Simulation summary

With GAM, we obtain for PdAg2F5 (C2/c, No. 15) (remark: doubtful: it includes the strain energy of another functional's geometry) a formation energy of -1.33 eV/atom.

Calculations on Ag_Sn in Ruddlesden-Popper Ba2SnO4 (on 1 of 5 sublattice sites) with DFT (LDA) yield a net spin moment of the cell of 1 μB and a largest spin moment on one atom of 0.286 μB.